formula  symmetry  method  total magnetic moment per atom [μB/atom]
Ca2CrN3  C2/c  r²SCAN  0.00
Sr3Fe2SnO9  P-3m1  r²SCAN+U  0.53
Co3GaN  Pm-3m  r²SCAN  0.65
Sc4FeCo  P4/mmm  r²SCAN  0.30
La7Rh2Ge2  Imm2  r²SCAN  0.14
EuAl2Ge  Pnma  r²SCAN  0.00
Sr2UMoO6  P21/c  r²SCAN+U  0.40
Ba3CaNp2O9  C2/m  r²SCAN  0.00
La8CoNiRu2  P2/m  r²SCAN  0.00
Sc8IrGa2  C2/m  r²SCAN  0.00
La2CrNi3As4  P-4m2  r²SCAN  0.37
Fr3MoH8  I-42m  r²SCAN  0.00
Y2FeAl3  P63/mmc  r²SCAN  0.00
Tl3Cr2PaSe6  C2/m  r²SCAN+rVV10  0.67
KReH2Cl8  P-1  r²SCAN+rVV10  0.00
RbMnCoAs2  I-4m2  r²SCAN  0.22